Simulation summary

SnAgLiSb2 (P-4m2) by WC -> density of electronic states g(E) within roughly 0.2 eV on either side of the Fermi level 0.168 states/eV per atom, arithmetic mean of the Voigt and Reuss shear moduli 14.48 GPa, E_VRH 39.46 GPa, single-crystal elastic constant C11 71.18 GPa, single-crystal elastic constant C12 40.86 GPa, single-crystal elastic constant C13 39.60 GPa
Al3P2Sb (P3m1) by HSE06 -> calculated electronic band gap 0.80 eV
Co9NbTaTi (Amm2) by PET-OMat-S (machine-learned potential) -> mean atomic volume 11.8 A^3/atom
Al2Ga2GeO8 (Cm), uniaxially strained by +2% along [001] by PBEsol -> mean atomic volume 10.5 A^3/atom